DFT results

HfSnGeO6 (space group Pna21); DFT-r2SCAN; calculated least direct gap: 3.54 eV
BeAl2GeN4 (space group Pmn21); DFT-r2SCAN; magnetic moment: 0.00 μB/atom
VO<sub>5</sub>P (space group C2, No. 5); DFT-r2SCAN; bulk modulus: 46 GPa
LuLa<sub>3</sub>SrSi<sub>3</sub>O<sub>13</sub> (space group P2<sub>1</sub>, No. 4); DFT-r2SCAN; bulk modulus: 129 GPa
GaBa<sub>2</sub>PSe<sub>2</sub> (space group Pnma, No. 62); DFT-r2SCAN; density: 4.99 g/cm³; cohesive energy: 4.15 eV/atom
Ga<sub>2</sub>PdTe<sub>4</sub> (space group I4/m, No. 87), temperature: 600, bands: hse06, carriers: electrons, doping: 19; AMSET without the carriers' screening of phonons (r2SCAN's bands fitted to HSE06's, with spin-orbit coupling); mobility of electrons at 600 K by AMSET: 306 cm²/(V s); mobility of electrons at 600 K by AMSET along the second-best axis: 316 cm²/(V s); share of polar phonons in the pure crystal's scattering of electrons at 600 K: 97 %; rate at which polar phonons scatter electrons in the pure crystal at 600 K: 26.5 per ps; mobility with 10¹⁹ electrons per cm³ at 600 K by AMSET: 213 cm²/(V s); conductivity with 10¹⁹ electrons per cm³ at 600 K by AMSET: 341 S/cm
Zr3BeB5 (space group Amm2); DFT-r2SCAN; bulk modulus: 220 GPa
Co<sub>8</sub>As (space group I4/mmm, No. 139); DFT-r2SCAN; density: 9.08 g/cm³; energy above competing phases: 108 meV/atom; cohesive energy: 4.46 eV/atom; states at Fermi level: 0.96 per eV per atom
Ni<sub>2</sub>Ge<sub>3</sub>O<sub>8</sub> (space group C2/m, No. 12); r2SCAN+U (remark: without scattering by spins); lattice thermal conductivity along a at 300 K by the Boltzmann equation in r2SCAN+U: 13.70 W/(m K); lattice thermal conductivity along b at 300 K by the Boltzmann equation in r2SCAN+U: 19.00 W/(m K); lattice thermal conductivity along c at 300 K by the Boltzmann equation in r2SCAN+U: 22.64 W/(m K); lattice thermal conductivity in its best direction at 300 K by the Boltzmann equation in r2SCAN+U: 23.02 W/(m K); mean lattice thermal conductivity with one isotope of each element at 300 K by the Boltzmann equation in r2SCAN+U: 18.95 W/(m K)
AuCa<sub>4</sub>Te<sub>3</sub> (space group Pm-3m, No. 221); DFT-r2SCAN; formation energy: -1.51 eV/atom
IrReY<sub>2</sub>BaH<sub>12</sub> (space group R3m, No. 160); DFT-r2SCAN; density: 6.03 g/cm³; energy above competing phases: 124 meV/atom; cohesive energy: 3.60 eV/atom
Ba3InP3 (space group Pnma); DFT-r2SCAN; volume: 31.8 Å³/atom
Cu<sub>2</sub>TlCsO<sub>2</sub> (space group P-4, No. 81); r2SCAN+U; calculated band gap: 1.44 eV
MgHg2 (space group P4/nmm), (111) surface; DFT-r2SCAN; surface energy: 0.34 J/m2
BeZrC (space group P6<sub>3</sub>/mmc, No. 194); DFT-r2SCAN; bulk modulus: 214 GPa
BaGe<sub>2</sub>P<sub>2</sub> (space group P4<sub>2</sub>mc, No. 105); r2SCAN+rVV10; magnetic moment: 0.00 μB/atom
CrKF<sub>3</sub> (space group Pnma, No. 62); DFT-r2SCAN; calculated least direct gap: 1.57 eV
WMoO4 (space group P-6m2); r2SCAN+U; formation energy: -1.79 eV/atom
InO<sub>3</sub>H<sub>3</sub> (space group R-3, No. 148), carriers: electrons; HSE06 with spin-orbit coupling where it matters; electron effective mass: 0.38 m_e
V7S13 (space group R3); DFT-r2SCAN; density: 3.62 g/cm³; energy above competing phases: 35 meV/atom; cohesive energy: 4.62 eV/atom
Nb6InSi (space group Pm-3); DFT-r2SCAN; volume: 17.6 Å³/atom
Cu7MgGe8O24 (space group P2/m); DFT-PBEsol; volume: 12.4 Å³/atom
ordered Ga<sub>0.5</sub>Al<sub>0.5</sub>Sb<sub>0.75</sub>As<sub>0.25</sub> (space group P-4m2, No. 115); r2SCANh; magnetic moment: 0.00 μB/atom
ordered Mg<sub>0.25</sub>Hg<sub>0.75</sub>Te (space group P-43m, No. 215); r2SCAN+rVV10; formation energy: -0.36 eV/atom
Ir<sub>3</sub>Ru<sub>2</sub>Mg (space group P4/mmm, No. 123); DFT-r2SCAN; formation energy: -0.13 eV/atom
Mn3Fe2As2S (space group I4/mmm), double counting: fixed, bands: r2scan, kelvin: 600; r2SCAN+DMFT at 600 K with a fixed double counting, paramagnetic, with an assumed rate for phonons; resistivity at 600 K by DMFT: 257 μΩ cm; paramagnet's Seebeck coefficient at 600 K by DMFT: -16 μV/K
WTaC<sub>2</sub> (space group Imm2, No. 44); DFT-r2SCAN; formation energy: -0.21 eV/atom
MgBiSbO<sub>6</sub> (space group P4<sub>2</sub>nm, No. 102); DFT-r2SCAN; volume: 12.0 Å³/atom
SnPo (space group R3m), (01-15) surface; r2SCAN+rVV10; surface energy: 0.37 J/m2
Os<sub>2</sub>TaSc (space group Fm-3m, No. 225), gap: HSE06, wavelength: 365, period: 100, width: 30, height: 150; an index that was given by hand (remark: with an index that was given by hand); wire-grid extinction ratio at 365 nm: 47.4 dB; wire-grid transmittance at 365 nm: 59 %; film's refractive index n at 365 nm: 4.06; film's extinction coefficient k at 365 nm: 3.35
MgNiAl2 (space group Cmcm); DFT-r2SCAN; formation energy: -0.37 eV/atom
Sc<sub>3</sub>Si<sub>5</sub> (space group P-62m, No. 189); DFT-r2SCAN; volume: 16.7 Å³/atom